First-principles data

[r2SCAN] orthorhombic Sn5Al3Ir8Ta8Li3 in No. 25: average volume per atom = 17.4 Å³ per atom
[r2SCAN] orthorhombic CoPSe in No. 61: average volume per atom = 14.7 Å³ per atom